compound; system; method; remark; result
dissociation of adsorbed CH3NH2 into adsorbed CH3 and NH2 on the Si-terminated TaSi2(10-12) surface; -; harmonic transition-state theory on optB88-vdW//rev-vdW-DF2; the same calculation in rev-vdW-DF2 missed its lab check on barriers; "log10 k_fwd (s⁻¹) at 200 °C -1.5; log10 k_fwd (s⁻¹) at 300 °C 1.4; log10 k_fwd (s⁻¹) at 400 °C 3.4; common logarithm of the rate constant of the back reaction in s⁻¹ per site, at 300 °C and unit coverages -9.4; log10 of the reaction probability per gas-surface collision at 300 °C -7.1"
the reaction Al(EtCp)I* → AlI* + (EtCp)* on Al/Ir-terminated IrAl(110); -; harmonic transition-state theory on RPBE//rev-vdW-DF2; -; "log10 k_fwd (s⁻¹) at 200 °C 12.1; log10 k_fwd (s⁻¹) at 300 °C 12.3; log10 k_fwd (s⁻¹) at 400 °C 12.5; common logarithm of the rate constant of the back reaction in s⁻¹ per site, at 300 °C and unit coverages 9.5"
surface step NH2* + O* → NH* + OH* on the (111) face of iridium; -; harmonic transition-state theory on optB88-vdW//rev-vdW-DF2; the same calculation in rev-vdW-DF2 missed its lab check on barriers; "log10 of the forward rate constant in s⁻¹ at 200 °C, per site at unit coverages 2.8; log10 of the forward rate constant in s⁻¹ at 300 °C, per site at unit coverages 4.6; log10 of the forward rate constant in s⁻¹ at 400 °C, per site at unit coverages 5.9; common logarithm of the rate constant of the back reaction in s⁻¹ per site, at 300 °C and unit coverages 4.6"
dissociation of adsorbed C2H2 into adsorbed CHC and adsorbed H on the Si-terminated (021) surface of C49-TiSi2 (indexed with a < c < b); -; harmonic transition-state theory on r²SCAN+rVV10//rev-vdW-DF2; the same calculation in rev-vdW-DF2 missed its lab check on barriers; "log10 k_fwd (s⁻¹) at 200 °C 8.4; log10 k_fwd (s⁻¹) at 300 °C 9.3; log10 k_fwd (s⁻¹) at 400 °C 9.9; common logarithm of the rate constant of the back reaction in s⁻¹ per site, at 300 °C and unit coverages 9.1; log10 of the reaction probability per gas-surface collision at 300 °C 0.0"
*C2H5 → *C2H4 + *H on the Al/Rh-terminated RhAl(110) facet; -; harmonic transition-state theory on rev-vdW-DF2; this method missed its lab check on barriers; "log10 k_fwd (s⁻¹) at 200 °C 8.2; log10 k_fwd (s⁻¹) at 300 °C 8.8; log10 k_fwd (s⁻¹) at 400 °C 9.3; common logarithm of the rate constant of the back reaction in s⁻¹ per site, at 300 °C and unit coverages 3.8"
the reaction (CH3)3CNH* → (CH3)3CN* + H* on Mo/Si-terminated tetragonal MoSi2(110); -; harmonic transition-state theory on RPBE//rev-vdW-DF2; -; "log10 k_fwd (s⁻¹) at 200 °C 6.1; log10 k_fwd (s⁻¹) at 300 °C 7.4; log10 k_fwd (s⁻¹) at 400 °C 8.3; common logarithm of the rate constant of the back reaction in s⁻¹ per site, at 300 °C and unit coverages 0.5"
reaction CN* → C* + N* on Al-terminated θ-CuAl2(001); -; harmonic transition-state theory on RPBE//rev-vdW-DF2; the surface itself rearranges; "log10 k_fwd (s⁻¹) at 200 °C -5.2; log10 k_fwd (s⁻¹) at 300 °C -2.2; log10 k_fwd (s⁻¹) at 400 °C 0.0; common logarithm of the rate constant of the back reaction in s⁻¹ per site, at 300 °C and unit coverages -8.5"
the reaction Al(N(CH3)2)2* + Ta(CH3)3Cl2* → Al(N(CH3)2)2Cl* + Ta(CH3)3Cl* on Al-terminated Al3Ta(110); -; harmonic transition-state theory on rev-vdW-DF2; "this method missed its lab check on barriers; an adsorbed state has a lower form, perhaps behind a barrier; the program warned about an electronic state; a lower minimum lies just before the saddle"; "log10 of the forward rate constant in s⁻¹ at 200 °C, per site at unit coverages 13.0; log10 of the forward rate constant in s⁻¹ at 300 °C, per site at unit coverages 13.1; log10 of the forward rate constant in s⁻¹ at 400 °C, per site at unit coverages 13.1"
dissociation of adsorbed CH3C(CH)CH into adsorbed CH3CCH and CH on the Si-terminated Mo3Si(110) surface; -; harmonic transition-state theory on rev-vdW-DF2; this method missed its lab check on barriers; "log10 k_fwd (s⁻¹) at 200 °C 1.6; log10 k_fwd (s⁻¹) at 300 °C 3.5; log10 k_fwd (s⁻¹) at 400 °C 4.8; common logarithm of the rate constant of the back reaction in s⁻¹ per site, at 300 °C and unit coverages 9.1"
*CH2 → *CH + *H over Ru(10-11); -; harmonic transition-state theory on RPBE//rev-vdW-DF2; -; "log10 k_fwd (s⁻¹) at 200 °C 11.9; log10 k_fwd (s⁻¹) at 300 °C 12.1; log10 k_fwd (s⁻¹) at 400 °C 12.2; common logarithm of the rate constant of the back reaction in s⁻¹ per site, at 300 °C and unit coverages 4.3"
dissociation step AlH2(N(CH3)2)(ad) → AlH2(ad) + N(CH3)2(ad) on the Mo(110) slab; -; harmonic transition-state theory on optB88-vdW//rev-vdW-DF2; the same calculation in rev-vdW-DF2 missed its lab check on barriers; "log10 k_fwd (s⁻¹) at 200 °C 8.7; log10 k_fwd (s⁻¹) at 300 °C 9.5; log10 k_fwd (s⁻¹) at 400 °C 10.0; common logarithm of the rate constant of the back reaction in s⁻¹ per site, at 300 °C and unit coverages 7.9; log10 of the reaction probability per gas-surface collision at 300 °C 0.0"
formation of Ta(NH)Br3* and HBr* from Ta(NH)Br4* and H* on the nitrogen-terminated (10-11) facet of ε-TaN; -; harmonic transition-state theory on optB88-vdW//rev-vdW-DF2; "the same calculation in rev-vdW-DF2 missed its lab check on barriers; only an estimate, as no saddle converged"; "log10 of the forward rate constant in s⁻¹ at 200 °C, per site at unit coverages -5.4; log10 of the forward rate constant in s⁻¹ at 300 °C, per site at unit coverages -2.2; log10 of the forward rate constant in s⁻¹ at 400 °C, per site at unit coverages 0.0; common logarithm of the rate constant of the back reaction in s⁻¹ per site, at 300 °C and unit coverages 12.0"
TiBr4(a) + H(a) → TiBr3(a) + HBr(a) on Al3Ti(110) (Al-terminated); -; harmonic transition-state theory on RPBE//rev-vdW-DF2; "the program warned about an electronic state; only an estimate, as no saddle converged"; "log10 of the forward rate constant in s⁻¹ at 200 °C, per site at unit coverages -0.2; log10 of the forward rate constant in s⁻¹ at 300 °C, per site at unit coverages 2.3; log10 of the forward rate constant in s⁻¹ at 400 °C, per site at unit coverages 4.1; common logarithm of the rate constant of the back reaction in s⁻¹ per site, at 300 °C and unit coverages 11.0"
dissociation of Mo(OH)Cl* into MoCl* and OH* on Mo/N-terminated β-Mo2N(001); -; harmonic transition-state theory on r²SCAN+rVV10//rev-vdW-DF2; the same calculation in rev-vdW-DF2 missed its lab check on barriers; "log10 k_fwd (s⁻¹) at 200 °C 2.0; log10 k_fwd (s⁻¹) at 300 °C 4.1; log10 k_fwd (s⁻¹) at 400 °C 5.6; common logarithm of the rate constant of the back reaction in s⁻¹ per site, at 300 °C and unit coverages 10.1"
CH3NH2* → CH2NH2* + H* step on the Si-terminated PtSi(011) slab (axes b < a < c); -; harmonic transition-state theory on RPBE//rev-vdW-DF2; "the barrier may be too low, as DFT didn't follow the whole path; a much lower path may exist"; "log10 k_fwd (s⁻¹) at 200 °C -1.4; log10 k_fwd (s⁻¹) at 300 °C 1.2; log10 k_fwd (s⁻¹) at 400 °C 3.1; common logarithm of the rate constant of the back reaction in s⁻¹ per site, at 300 °C and unit coverages 1.2; log10 of the reaction probability per gas-surface collision at 300 °C -8.4"
the reaction Al(CH3)2* + RhCl3* → Al(CH3)2Cl* + RhCl2* on Rh(111); -; harmonic transition-state theory on r²SCAN+rVV10//rev-vdW-DF2; "the same calculation in rev-vdW-DF2 missed its lab check on barriers; close to its periodic image, so may depend on the cell's size; only an estimate, as no saddle converged; the slab's lower magnetic state isn't used"; "log10 of the forward rate constant in s⁻¹ at 200 °C, per site at unit coverages 11.9; log10 of the forward rate constant in s⁻¹ at 300 °C, per site at unit coverages 11.8; log10 of the forward rate constant in s⁻¹ at 400 °C, per site at unit coverages 11.8; common logarithm of the rate constant of the back reaction in s⁻¹ per site, at 300 °C and unit coverages 11.4"
the reaction Al(CH3CH(CH2)CH3)2(Cp)* → Al(CH3CH(CH2)CH3)(Cp)* + CH3CH(CH2)CH3* on Al-terminated RuAl(100); -; harmonic transition-state theory on RPBE//rev-vdW-DF2; the reactant is unbound in this method, so this means little; "log10 k_fwd (s⁻¹) at 200 °C 5.5; log10 k_fwd (s⁻¹) at 300 °C 6.7; log10 k_fwd (s⁻¹) at 400 °C 7.6"
the reaction SiHN(CH3)2* → SiN(CH3)2* + H* on Si-terminated tetragonal WSi2(112); -; harmonic transition-state theory on r²SCAN+rVV10//rev-vdW-DF2; "the same calculation in rev-vdW-DF2 missed its lab check on barriers; the surface itself rearranges; the barrier may be too low, as DFT didn't follow the whole path"; "log10 k_fwd (s⁻¹) at 200 °C 3.4; log10 k_fwd (s⁻¹) at 300 °C 5.3; log10 k_fwd (s⁻¹) at 400 °C 6.6"
Zn(C2H5)* + H* → Zn* + C2H6* on the Cu(111) surface; -; harmonic transition-state theory on r²SCAN+rVV10//rev-vdW-DF2; the same calculation in rev-vdW-DF2 missed its lab check on barriers; "log10 of the forward rate constant in s⁻¹ at 200 °C, per site at unit coverages -2.9; log10 of the forward rate constant in s⁻¹ at 300 °C, per site at unit coverages -0.1; log10 of the forward rate constant in s⁻¹ at 400 °C, per site at unit coverages 1.9; common logarithm of the rate constant of the back reaction in s⁻¹ per site, at 300 °C and unit coverages -1.8"
reaction Ni(Me-amd)* → Ni(CH3NC(CH3)NCH2)* + H* on Al/Ni-terminated NiAl(110); Me-amd: N,N'-dimethylacetamidinate; harmonic transition-state theory on RPBE//rev-vdW-DF2; -; "log10 k_fwd (s⁻¹) at 200 °C 0.0; log10 k_fwd (s⁻¹) at 300 °C 2.2; log10 k_fwd (s⁻¹) at 400 °C 3.8; common logarithm of the rate constant of the back reaction in s⁻¹ per site, at 300 °C and unit coverages 6.9"
reaction AlBrI(a) → AlBr(a) + I(a) on Al-terminated γ-TiAl(110); -; harmonic transition-state theory on optB88-vdW//rev-vdW-DF2; the same calculation in rev-vdW-DF2 missed its lab check on barriers; "log10 k_fwd (s⁻¹) at 200 °C 10.2; log10 k_fwd (s⁻¹) at 300 °C 10.6; log10 k_fwd (s⁻¹) at 400 °C 10.9; common logarithm of the rate constant of the back reaction in s⁻¹ per site, at 300 °C and unit coverages 11.8"
*COOH → *COH + *O over Pt(111); -; harmonic transition-state theory on r²SCAN+rVV10//rev-vdW-DF2; the same calculation in rev-vdW-DF2 missed its lab check on barriers; "log10 k_fwd (s⁻¹) at 200 °C -10.4; log10 k_fwd (s⁻¹) at 300 °C -6.3; log10 k_fwd (s⁻¹) at 400 °C -3.5; common logarithm of the rate constant of the back reaction in s⁻¹ per site, at 300 °C and unit coverages -2.7"
SiH3I* → SiH2I* + H* step on the Si-terminated IrSi(011) slab (axes b < a < c); -; harmonic transition-state theory on optB88-vdW//rev-vdW-DF2; "the same calculation in rev-vdW-DF2 missed its lab check on barriers; the saddle has no imaginary mode on a rigid slab; it probably has a faster way to split; the saddle is mainly another motion than the bond's breaking"; "log10 k_fwd (s⁻¹) at 200 °C 12.1; log10 k_fwd (s⁻¹) at 300 °C 12.2; log10 k_fwd (s⁻¹) at 400 °C 12.2; common logarithm of the rate constant of the back reaction in s⁻¹ per site, at 300 °C and unit coverages 0.1; log10 of the reaction probability per gas-surface collision at 300 °C 0.0"
scission of CH2CC* into CHCC* and H* on the (100) face of the δ phase of Ni2Si terminated by Ni (axes b < a < c); -; harmonic transition-state theory on r²SCAN+rVV10//rev-vdW-DF2; the same calculation in rev-vdW-DF2 missed its lab check on barriers; "log10 k_fwd (s⁻¹) at 200 °C 4.0; log10 k_fwd (s⁻¹) at 300 °C 5.6; log10 k_fwd (s⁻¹) at 400 °C 6.7; common logarithm of the rate constant of the back reaction in s⁻¹ per site, at 300 °C and unit coverages 7.2"